DFT results

At the r2SCAN+rVV10 level, the Ca3PtN(210) surface in Pm-3m, cubic shows a surface formation energy of 0.98 J/m^2.
At the r²SCAN level, the AcRh2(111) surface in Fd-3m, cubic shows a surface formation energy of 1.37 J/m^2.
According to r²SCAN, the NaLa2H2S2(01-18) surface in R-3m, rhombohedral has a surface formation energy of 0.56 J/m^2.
According to GGA-PBE, the (100) surface of Cs4Pt8Cd3Zn in P2/m has a surface formation energy of 0.28 J/m^2.
At the r2SCAN+rVV10 level, the NaLiPtGa(100) surface in F-43m, cubic shows a surface formation energy of 0.68 J/m^2.
At the GGA-PBE level, the (311) surface of BaLaIr4 in F-43m shows a surface formation energy of 1.22 J/m^2.
At the r²SCAN level, the HfZr2(401) surface in C2/m, monoclinic shows a surface formation energy of 1.92 J/m^2.
According to r²SCAN, the CsNb2Se4(001) surface in Pmm2, orthorhombic (another cut of the same face) has a surface formation energy of 0.75 J/m^2.
According to r²SCAN, the (100) surface of Ag in Fm-3m has a surface formation energy of 1.01 J/m^2. As measured, Ag (Fm-3m) has a mean surface energy of 1.13 J/m² (solid-vapor).
According to GGA-PBE, the rocksalt HgTe(311) surface (another cut of the same face) (remark: perhaps lowered by a distortion) has a surface formation energy of 0.23 J/m^2.
At the GGA-PBE level, the (010) surface of CsNi4S4 in Cmmm (another cut, no spin) shows a surface formation energy of 0.27 J/m^2.
At the r2SCAN+rVV10 level, the antifluorite K2PtCl6(331) surface shows a surface formation energy of 0.22 J/m^2.
According to r2SCAN+rVV10, the K2ZnO2(011) surface in Ibam, orthorhombic (remark: perhaps lowered by a distortion) has a surface formation energy of 0.64 J/m^2.
According to r2SCAN+rVV10, the CsThNi4Ge4(001) surface in P4/mmm, tetragonal has a surface formation energy of 0.48 J/m^2.
At the GGA-PBE level, the (211) surface of Th2Zn in I4/mcm shows a surface formation energy of 1.12 J/m^2.
According to r²SCAN, the WAl12(110) surface in Im-3, cubic has a surface formation energy of 1.18 J/m^2.
According to GGA-PBE, the Ba2Rh(0001) surface in P-3m1, trigonal has a surface formation energy of 0.11 J/m^2.
According to r2SCAN+rVV10, the (311) surface of TiAuSn in F-43m has a surface formation energy of 1.16 J/m^2.
At the r²SCAN level, the LaPd2Tl(111) surface in Fm-3m, cubic (remark: perhaps lowered by a distortion) shows a surface formation energy of 0.89 J/m^2.
At the r²SCAN level, the Mo3Be(211) surface in Pm-3n, cubic shows a surface formation energy of 2.90 J/m^2.
According to r²SCAN, the Er3Pt2(10-10) surface in P-3m1, trigonal has a surface formation energy of 1.21 J/m^2.
At the GGA-PBE level, the CsPt2Si(0001) surface in R-3m, rhombohedral shows a surface formation energy of 0.29 J/m^2.
At the r²SCAN level, the Mg3Pt4Hg(001) surface in P4/mmm, tetragonal (another cut of the same face) shows a surface formation energy of 1.14 J/m^2.
At the r²SCAN level, the RbIr2B2(001) surface in I4/mmm, tetragonal shows a surface formation energy of 0.40 J/m^2.